Calculated properties

Task: estimate the DD-PBE0 on HSE06 geometries result for aluminum-site rhenium (Re_Al) in wurtzite AlN in P6₃mc (charge -1, spin 5/2, about C3v symmetry, nucleus: N with 3 Al at 1.85 Å and 1 Re at 2.09 Å, 2.09 Å from the atom with the most spin).
Answer: isotropic hyperfine parameter A_iso of ¹⁴N -0.43 MHz, axial part b of the ¹⁴N hyperfine interaction (A∥ = a_iso + 2b) -0.64 MHz, e²Qq/h (¹⁴N) 0.83 MHz and local spin population from Voronoi analysis 0.195 electrons